First-principles data

intermetallic Zr₂Ni₇ [C2/m, #12] / DFT-r2SCAN / imaginary part of the interband dielectric function at 0.5 eV: 92 / imaginary part of the interband dielectric function at 0.75 eV: 66 / imaginary part of the interband dielectric function at 1 eV: 49 / imaginary part of the interband dielectric function at 1.25 eV: 41 / imaginary part of the interband dielectric function at 1.5 eV: 34 / imaginary part of the interband dielectric function at 2 eV: 24
intermetallic Sc₂PdIn₈ [P4/mmm, #123] / DFT-r2SCAN / imaginary part of the interband dielectric function at 3 eV: 16 / imaginary part of the interband dielectric function at 5 eV: 5.6
intermetallic Sr₂Mg₄AlSn₃ [P-4m2, #115] / DFT-r2SCAN / imaginary part of the interband dielectric function at 3 eV: 24 / imaginary part of the interband dielectric function at 5 eV: 4.3
Ce₆Mg₂₃Ge (cerium magnesium germanide) [Fm-3m, #225] / DFT-r2SCAN / imaginary part of the interband dielectric function at 3 eV: 11 / imaginary part of the interband dielectric function at 5 eV: 2.9
Y₈AsTe₄Se₃ [R-3m, #166] / r²SCAN+rVV10 / imaginary part of the interband dielectric function at 3 eV: 3.3 / imaginary part of the interband dielectric function at 5 eV: 8.5
La3ScIn12 [P4/mmm] / DFT-r2SCAN / imaginary part of the interband dielectric function at 0.5 eV: 69 / imaginary part of the interband dielectric function at 0.75 eV: 34 / imaginary part of the interband dielectric function at 1 eV: 45 / imaginary part of the interband dielectric function at 1.25 eV: 43 / imaginary part of the interband dielectric function at 1.5 eV: 38 / imaginary part of the interband dielectric function at 2 eV: 22
CoPd₂Te₆ (cobalt palladium telluride) [P-31m, #162] / r²SCAN+rVV10 / imaginary part of the interband dielectric function at 3 eV: 10 / imaginary part of the interband dielectric function at 5 eV: 4.1
Sr₂Pd₆Ge₃ (strontium palladium germanide) [P-62m, #189] / DFT-r2SCAN / imaginary part of the interband dielectric function at 3 eV: 12 / imaginary part of the interband dielectric function at 5 eV: 4.7
intermetallic MoPt₂ [Cmcm, #63] / DFT-r2SCAN / imaginary part of the interband dielectric function at 3 eV: 29 / imaginary part of the interband dielectric function at 5 eV: 9.8
BaAu6Sn2 [P4/mmm] / DFT-r2SCAN / imaginary part of the interband dielectric function at 3 eV: 8.5 / imaginary part of the interband dielectric function at 5 eV: 4.5
intermetallic LaIr₆Sn₄ [P-6m2, #187] / DFT-r2SCAN / imaginary part of the interband dielectric function at 3 eV: 13 / imaginary part of the interband dielectric function at 5 eV: 9.6
intermetallic Pd₂Cu₅Zn [Pbam, #55] / DFT-r2SCAN / imaginary part of the interband dielectric function at 0.5 eV: 33 / imaginary part of the interband dielectric function at 0.75 eV: 33 / imaginary part of the interband dielectric function at 1 eV: 59 / imaginary part of the interband dielectric function at 1.25 eV: 40 / imaginary part of the interband dielectric function at 1.5 eV: 26 / imaginary part of the interband dielectric function at 2 eV: 14